Simulation summary

- GeSe2, sheet: PBE ionization energy 4.92 eV
- ordered Zr$_{0.5}$Ti$_{0.5}$O$_2$ (I4$_1$/a), (001) face, film thickness 5.2 Å: PBE ionization energy 7.36 eV
- ordered Ga$_{0.75}$Al$_{0.25}$N (P3m1), (11-20) face, film thickness 4.8 Å: PBEsol ionization energy 5.59 eV
- ScCu$_3$In$_2$O$_6$ (C2/m), (010) face, film thickness 9.8 Å: r2SCAN+D3(BJ)-ATM ionization energy 4.34 eV
- Mg$_2$SnBr$_6$ (C2/m), 2D sheet, 2 monolayers: PBE0@PBE ionization energy 7.09 eV
- ordered Zr$_{0.5}$Hf$_{0.5}$C (R-3m), (10-10) face, film thickness 3.8 Å: PBEsol ionization energy 3.63 eV
- AlTaO$_4$ (aluminum orthotantalate) (C2/m), (110) face, film thickness 3.6 Å: LDA ionization energy 7.60 eV
- low cristobalite (silicon(IV) oxide), (100) face, film thickness 5.1 Å: HSE06 ionization energy 9.89 eV [measured: SiO2 (amorphous): ionisation energy 9.4 eV]
- phenacite-type trigermanium tetranitride, (0001) face, film thickness 4.6 Å: TPSS ionization energy 6.10 eV
- cubic boron antimonide, (110) face, film thickness 3.7 Å: RPBE ionization energy 4.80 eV
- LiInO$_2$ (lithium indate) (I4$_1$/amd), (001) face, film thickness 7.0 Å: HSE06@PBE ionization energy 6.42 eV
- HfO$_2$ (hafnium dioxide), (100)-oriented film, ~10 Å thick: PBE ionization energy 7.70 eV
- high-temperature clinoenstatite (MgSiO3) (C2/c), (001) surface, 9.8 Å film: LDA ionization energy 6.50 eV
- ordered GeSe$_{0.75}$S$_{0.25}$, 2D sheet: LDA+SOC ionization energy 4.84 eV
- clausthalite (lead monoselenide), (001) face, film thickness 12.3 Å: PBEsol ionization energy 4.45 eV
- LiBGeO$_4$ (I-4), (100) face, film thickness 6.8 Å: HSE06 ionization energy 6.97 eV
- Mg$_3$Zn$_2$HgO$_6$ (C2), (100) face, film thickness 4.9 Å: PBE0+D4 ionization energy 7.17 eV
- YTaO4 (P21), (100) surface, 10.2 Å film: HSE06@PBE ionization energy 7.97 eV
- ordered Mg$_{0.8}$Zn$_{0.2}$O (Immm), (001) face, film thickness 7.5 Å: PBE ionization energy 4.57 eV
- Ge3Si2C (Imm2), (100) surface, 9.1 Å film: r²SCAN ionization energy 5.00 eV
- ordered InTe$_{0.5}$Se$_{0.5}$ (R3m), 2D sheet, 2 monolayers: HSE06 (remark: doubtful) ionization energy 5.92 eV
- ordered Ga$_{0.5}$Al$_{0.5}$N (P3m1), (11-20) face, film thickness 6.3 Å: PBE ionization energy 5.83 eV
- 4H-ZnS (P63mc), (10-10) surface, 13.3 Å film: PBE ionization energy 5.83 eV [measured: ZnS (phase not stated): ionisation energy 7.5 eV]
- TlVO$_3$ (thallium(I) metavanadate) (Pbcm), (010) face, film thickness 21.9 Å: PBEsol ionization energy 6.94 eV